First-principles data

Ga-Zn-O in the amorphous phase (Ga:Zn at. ratio 5:1), Ga atom (bonded to 4 O; 3.36 Å from the defect) at interstitial H (charge +1; as a hydroxyl; nearest metals Ga at 2.4 Å, Ga at 2.5 Å, Ga at 2.9 Å, Ga at 3.1 Å and Zn at 3.3 Å)
functional: r2SCAN
remark: such values missed their lab check; a learned potential made the glass; the sign means little, as η is near 1
quadrupole coupling C_Q of ⁷¹Ga: 18.6 MHz
field-gradient asymmetry η: 0.97